Ti6FeC7 (R-3); r2SCAN; shear modulus μ 187 GPa; Young's modulus E 452 GPa
Ca4HfSi4O14·5H2O (P1); r²SCAN+rVV10; shear modulus μ 44 GPa; Young's modulus E 111 GPa